First-principles data

We ran DFT-r2SCAN on LaSr₁₅Ba₄ (No. 123) and found that its nearest neighbours (Sr–La) is 4.05 Å, its nearest neighbours (Sr–Sr) is 4.05 Å and its nearest neighbours (Ba–Sr) is 4.20 Å.